cubic Ca₂AgIn [Fm3̄m] was studied in DFT (r2SCAN), where its unit-cell parameter a equals 7.539 Å.
Within r2SCAN+SOC, the (010) surface of LaPd2Sn2 [C2/m] (3.4 Å film) is found to have a density of states N(E) averaged over approximately EF ± 0.2 eV of 0.974 states/eV per atom.